Computed values

compound	case	theory	remark	energy relative to rutile [meV per formula unit]
α-PbO2-type TiO2 with 2 Sn substituted for Ti per 8 formula units	single quasi-random supercell, zero stress	HSE06 on r2SCAN+rVV10 geometries	the same calculation in r2SCAN+rVV10 missed its lab check; these methods wrongly put other TiO2 phases below rutile; the α-PbO2-type cell's phonons weren't tested	-18.8
anatase-type TiO2 with Ti-site co-doping by 1 Zn and 2 Ta per 8 formula units	lowest-energy config. found, stress σ = 0	DFT-PBEsol	the same calculation in r2SCAN+rVV10 missed its lab check; these methods wrongly put other TiO2 phases below rutile	-30.8
Y-doped anatase TiO2 with 2 Y substituting for Ti and 1 oxygen vacancy per 12 formula units	lowest-energy config. found, stress σ = 0	HSE06 on r2SCAN+rVV10 geometries	the same calculation in r2SCAN+rVV10 missed its lab check; the rutile cell can't hold a distortion that may lower it; these methods wrongly put other TiO2 phases below rutile	-93.5
anatase-type TiO2 with Ti-site co-doping by 1 Ga and 1 Ta per 16 formula units	lowest-energy config. found, stress σ = 0	DFT (LDA)	the same calculation in r2SCAN+rVV10 missed its lab check; these methods wrongly put other TiO2 phases below rutile	-16.1
α-PbO2-type TiO2 with 1 Al for Ti and 1 F for O in 8 formula units	lowest arrangement found, stress-free	HSE06 on r2SCAN+rVV10 geometries	the same calculation in r2SCAN+rVV10 missed its lab check; these methods wrongly put other TiO2 phases below rutile; the α-PbO2-type cell's phonons weren't tested	11.1
α-PbO2-type TiO2 with 2 La for Ti and 1 O vacancy in 8 formula units	lowest arrangement found, stress-free	r2SCAN+rVV10	this method missed its lab check; the rutile cell is probably only metastable; the rutile cell is partly reconstructed; the α-PbO2-type cell is probably only metastable; the α-PbO2-type cell is partly reconstructed; these methods wrongly put other TiO2 phases below rutile; the α-PbO2-type cell's phonons weren't tested	-181.5
brookite TiO2 with 4 Al for Ti and 2 O vacancies in 8 formula units	lowest-energy config. found, stress σ = 0	HSE06 on r2SCAN+rVV10 geometries	the same calculation in r2SCAN+rVV10 missed its lab check; the rutile cell is probably only metastable; the brookite cell is partly reconstructed; these methods wrongly put other TiO2 phases below rutile; the brookite cell's phonons weren't tested	-196.3
anatase TiO2 with 2 Sb for Ti and 2 N for O in 8 formula units	lowest arrangement found, stress-free	HSE06 on r2SCAN+rVV10 geometries	the same calculation in r2SCAN+rVV10 missed its lab check; these methods wrongly put other TiO2 phases below rutile	-26.6
(Ta, N)-codoped TiO2 in the α-PbO2 structure (2 Ta_Ti + 2 N_O in 8 f.u.)	lowest-energy config. found, stress σ = 0	HSE06 on r2SCAN+rVV10 geometries	the same calculation in r2SCAN+rVV10 missed its lab check; these methods wrongly put other TiO2 phases below rutile; the α-PbO2-type cell's phonons weren't tested	-8.3
(Y, F)-codoped TiO2 in the α-PbO2 structure (1 Y_Ti + 1 F_O in 16 f.u.)	lowest-energy config. found, stress σ = 0	DFT (LDA)	the same calculation in r2SCAN+rVV10 missed its lab check; the rutile cell can't hold a distortion that may lower it; these methods wrongly put other TiO2 phases below rutile; the α-PbO2-type cell's phonons weren't tested	-39.5
anatase TiO2 with 1 Sc for Ti and 1 interstitial H in 16 formula units	lowest arrangement found, stress-free	DFT-PBEsol	the same calculation in r2SCAN+rVV10 missed its lab check; the rutile cell can't hold a distortion that may lower it; these methods wrongly put other TiO2 phases below rutile	-50.7
anatase-type TiO2 containing 2 interstitial H and 2 Ti-site Al for every 8 formula units	lowest-energy config. found, stress σ = 0	r2SCAN+rVV10	this method missed its lab check; these methods wrongly put other TiO2 phases below rutile	36.1
α-PbO2-type TiO2 with 1 Be substituted for Ti and 1 O vacancy per 16 formula units	lowest-energy config. found, stress σ = 0	DFT-PBEsol	the same calculation in r2SCAN+rVV10 missed its lab check; the rutile cell is partly reconstructed; the rutile cell can't hold a distortion that may lower it; the α-PbO2-type cell is partly reconstructed; these methods wrongly put other TiO2 phases below rutile; the α-PbO2-type cell's phonons weren't tested	15.0
α-PbO2-type TiO2 with 2 Hf substituted for Ti per 8 formula units	single quasi-random supercell, zero stress	r2SCAN+rVV10	this method missed its lab check; these methods wrongly put other TiO2 phases below rutile; the α-PbO2-type cell's phonons weren't tested	-53.3
anatase-type TiO2 with Ti-site co-doping by 1 Ga and 1 V per 8 formula units	lowest-energy config. found, stress σ = 0	HSE06 on r2SCAN+rVV10 geometries	the same calculation in r2SCAN+rVV10 missed its lab check; these methods wrongly put other TiO2 phases below rutile	-39.5
anatase-type TiO2 with Ti-site co-doping by 2 In and 2 Ta per 8 formula units	lowest-energy config. found, stress σ = 0	HSE06 on r2SCAN+rVV10 geometries	the same calculation in r2SCAN+rVV10 missed its lab check; these methods wrongly put other TiO2 phases below rutile	-52.2
α-PbO2-type TiO2 with 1 Be for Ti and 1 O vacancy in 8 formula units	lowest arrangement found, stress-free	HSE06 on r2SCAN+rVV10 geometries	the same calculation in r2SCAN+rVV10 missed its lab check; the α-PbO2-type cell is partly reconstructed; these methods wrongly put other TiO2 phases below rutile; the α-PbO2-type cell's phonons weren't tested	-5.8
brookite (TiO2)_8 cell with 1 O missing and 2 Al occupying Ti positions	single quasi-random supercell, zero stress	r2SCAN+rVV10	this method missed its lab check; these methods wrongly put other TiO2 phases below rutile; the brookite cell's phonons weren't tested	-21.1
anatase TiO2 supercell of 12 formula units containing 4 Ta substituted for Ti and 1 Ti vacancy	lowest-energy config. found, stress σ = 0	HSE06 on r2SCAN+rVV10 geometries	the same calculation in r2SCAN+rVV10 missed its lab check; the rutile cell can't hold a distortion that may lower it; these methods wrongly put other TiO2 phases below rutile	-79.1
TiO2 (α-PbO2 prototype, 8 f.u.) with 1 Pb-for-Ti and 2 Ta-for-Ti substitutions	lowest-energy config. found, stress σ = 0	HSE06 on r2SCAN+rVV10 geometries	the same calculation in r2SCAN+rVV10 missed its lab check; the α-PbO2-type cell is partly reconstructed; these methods wrongly put other TiO2 phases below rutile; the α-PbO2-type cell's phonons weren't tested	-43.2
brookite-type TiO2 in which tellurium replaces 2 of the titanium atoms in 8 formula units	single quasi-random supercell, zero stress	HSE06 on r2SCAN+rVV10 geometries	the same calculation in r2SCAN+rVV10 missed its lab check; these methods wrongly put other TiO2 phases below rutile; the brookite cell's phonons weren't tested	-60.9
brookite (TiO2)_8 cell with 1 O missing and 1 Ba occupying Ti positions	lowest-energy config. found, stress σ = 0	r2SCAN+rVV10	this method missed its lab check; the rutile cell is partly reconstructed; the brookite cell is probably only metastable; the brookite cell is partly reconstructed; these methods wrongly put other TiO2 phases below rutile; the brookite cell's phonons weren't tested	-46.6
brookite TiO2 with 2 Sr for Ti and 2 O vacancies in 8 formula units	lowest arrangement found, stress-free	r2SCAN+rVV10	this method missed its lab check; the rutile cell is probably only metastable; the rutile cell is partly reconstructed; functionals give different forms of the rutile cell; the brookite cell is probably only metastable; the brookite cell is partly reconstructed; these methods wrongly put other TiO2 phases below rutile; the brookite cell's phonons weren't tested	-93.1
La-doped anatase TiO2 with 2 La substituting for Ti and 1 oxygen vacancy per 16 formula units	lowest-energy config. found, stress σ = 0	HSE06 on r2SCAN+rVV10 geometries	the same calculation in r2SCAN+rVV10 missed its lab check; the rutile cell is partly reconstructed; the rutile cell can't hold a distortion that may lower it; the anatase cell is partly reconstructed; these methods wrongly put other TiO2 phases below rutile	-78.6